ferroelectric orthorhombic HfO2, Al_Hf–N_O pair, charge +1, spin 1/2, on the O site with 3 Hf at a mean 2.10 Å, about C1 symmetry, nucleus: O with 1 Al at 1.93 Å and 2 Hf at 2.05 to 2.12 Å, 2.67 Å from the atom with the most spin
functional: PBEsol on HSE06 geometries
remark: the electron may be partly the host's own
isotropic ¹⁷O hyperfine coupling a: -4.60 MHz
axial ¹⁷O hyperfine coupling b (A∥ = a + 2b): -3.80 MHz
quadrupole coupling eQVzz/h of ¹⁷O: 1.68 MHz
net spin on the atom (in its Voronoi cell): 0.023 electrons

sapphire (Al2O3), Ga_Al–Mg_Al pair, charge +2, spin 3/2, about C1 symmetry, nucleus: O with 4 Al at 1.87 to 2.02 Å, 4.59 Å from the atom with the most spin
functional: HSE06
isotropic ¹⁷O hyperfine coupling a: -6.56 MHz
axial ¹⁷O hyperfine coupling b (A∥ = a + 2b): -7.50 MHz
quadrupole coupling eQVzz/h of ¹⁷O: -0.98 MHz
field-gradient asymmetry η: 0.81
net spin on the atom (in its Voronoi cell): 0.128 electrons
net s spin on the atom (in its PAW sphere): 0.003 electrons

monoclinic ZrO2, Nb_Zr–Y_Zr pair, charge +1, spin 1/2, about C1 symmetry, nucleus: O with 1 Nb at 1.89 Å, 1 Zr at 2.23 Å and 1 Y at 2.24 Å, 2.86 Å from the atom with the most spin
functional: DD-PBE0 on HSE06 geometries
isotropic ¹⁷O hyperfine coupling a: -4.59 MHz
axial ¹⁷O hyperfine coupling b (A∥ = a + 2b): -4.59 MHz
quadrupole coupling eQVzz/h of ¹⁷O: -0.72 MHz
net spin on the atom (in its Voronoi cell): 0.025 electrons